A Zn atom (neighbours O at 1.93, 2.04, 2.04 and 2.13 Å; nearest metal In at 2.97 Å; 3.3 Å from the defect) at an O vacancy holding one H (charge 0; as H on metal; the missing O was bonded to 1 In and 2 Ga; nearest metals Ga at 1.8 Å, Ga at 2.0 Å, In at 2.4 Å, Zn at 3.3 Å and In at 3.6 Å) in amorphous In-Ga-Zn oxide (In:Ga:Zn = 1:3:2) was studied in HSE06 on r2SCAN geometries (remark: not checked against measurements; a learned potential made the glass; the isotropic part lacks core polarization; this form is never the stable one in HSE06), where its ⁶⁷Zn Fermi contact coupling constant equals 27.5 MHz, its zinc-67 principal hyperfine parameter A of smallest magnitude equals 26.0 MHz, its zinc-67 principal hyperfine parameter A of intermediate magnitude equals 26.5 MHz and its largest-magnitude principal value of the ⁶⁷Zn hyperfine tensor equals 30.1 MHz.

Within HSE06 on r2SCAN geometries, a Zn atom (neighbours O at 1.91, 1.93 and 2.00 Å; nearest metal Zn at 2.78 Å; 2.27 Å from the defect) at an O vacancy holding one H (charge 0; as H on metal; the missing O was bonded to 1 In and 2 Zn; nearest metals Zn at 1.6 Å, In at 2.1 Å, Zn at 2.3 Å, In at 2.9 Å and Zn at 3.4 Å) in amorphous InZnO_x (In/Zn = 1/1) (remark: not checked against measurements; a learned potential made the glass; the isotropic part lacks core polarization; this form is never the stable one in HSE06) is found to have a ⁶⁷Zn Fermi contact coupling constant of 102 MHz, a zinc-67 principal hyperfine parameter A of smallest magnitude of 93.0 MHz, a zinc-67 principal hyperfine parameter A of intermediate magnitude of 96.0 MHz and a largest-magnitude principal value of the ⁶⁷Zn hyperfine tensor of 117 MHz.